DFT results

Within DFT-r2SCAN, tin substituting for arsenic (SnAs) (site 4 of 4) in In3GaAs4 in Pm (on 1 of 16 sublattice sites) is found to have a ΔE_sub of 1.65 eV.

Antimony substituting for germanium (SbGe) (next to 4 Sn) in SnGe2 in I-4m2 (on 1 of 20 sublattice sites) was studied in optPBE-vdW (remark: doubtful: it includes the strain energy of another functional's geometry), where its ΔE_sub equals 0.27 eV.

Within DFT-r2SCAN, cesium substituting for barium (CsBa) in BaMgSiS4 in P2_1/m (on 1 of 4 sublattice sites) is found to have a ΔE_sub of 2.97 eV.

Co substituting for Ir in IrSn2 in Fm-3m (1 in 8) was studied in optB86b-vdW (remark: doubtful: it includes the strain energy of another functional's geometry), where its ΔE_sub equals 0.67 eV.

Sulfur substituting for nitrogen (SN) (site 2 of 4) in In3N2P in P1 (on 1 of 16 sublattice sites) was studied in DFT-HSE06 (remark: doubtful), where its ΔE_sub equals -1.52 eV.

Scandium substituting for indium (ScIn) (site 2 of 2) in CdIn2Se4 in Fmm2 (on 1 of 8 sublattice sites) was studied in DFT-r2SCAN, where its ΔE_sub equals -2.25 eV.

Within DFT-r2SCAN, As substituting for S in RaS2 in C2/c (1 in 16) is found to have a ΔE_sub of 1.77 eV.

Silver substituting for zirconium (AgZr) in rock-salt ZrN in Fm-3m (on 1 of 27 sublattice sites) was studied in r2SCAN+SOC, where its ΔE_sub equals 4.96 eV.

Within PET-OMat-S (machine-learned potential), Ge substituting for Ga in InGa2Al3P6 in P1 (1 in 6) is found to have a ΔE_sub of 0.97 eV.

Nitrogen substituting for sulfur (NS) (2-fold site) in InAlS2 in C2/m (on 1 of 16 sublattice sites) was studied in DFT (LDA) (remark: doubtful: it includes the strain energy of another functional's geometry), where its ΔE_sub equals 1.53 eV.

Within r2SCAN+SOC, antimony substituting for germanium (SbGe) in YRu2Ge2 in I4/mmm (on 1 of 10 sublattice sites) is found to have a ΔE_sub of 0.58 eV.

Within SG4, W substituting for Ti in Ti2GaN in P63/mmc (1 in 16) (remark: doubtful: it includes the strain energy of another functional's geometry) is found to have a ΔE_sub of 2.20 eV.

Within OFR2, tin substituting for aluminum (SnAl) in Sc2ZnAl2 in P4/mbm (on 1 of 16 sublattice sites) (remark: doubtful: it includes the strain energy of another functional's geometry) is found to have a ΔE_sub of -0.15 eV.

Copper substituting for magnesium (CuMg) in MgCd2HgTe4 in Pm (on 1 of 4 sublattice sites) was studied in optB88-vdW (remark: doubtful: it includes the strain energy of another functional's geometry), where its ΔE_sub equals 2.19 eV.

Within r2SCAN+rVV10, In substituting for Ga in Y5Ru2Ga in Fmmm (1 in 4) is found to have a ΔE_sub of 0.00 eV.

Indium substituting for tin (InSn) (4-fold site) in Ba2Ag4Sn3Bi in P-4m2 (on 1 of 12 sublattice sites) was studied in r2SCAN+SOC, where its ΔE_sub equals -0.07 eV.